Simulation summary

Calculations on the reaction CH4* → CH3* + H* on Si-terminated ZrSi2(021) (axes c < a < b) with r2SCAN+rVV10//rev-vdW-DF2 (remark: not checked against measurements) yield a ΔE of reaction with adsorbates at infinite separation of -0.98 eV.